| compound | space group | case | theory | change in total magnetic moment of the cell on adding one S atom [Bohr magnetons] |
|---|---|---|---|---|
| Hf3MoC4 | R-3m | interstitial S | r2SCAN meta-GGA | 0.00 |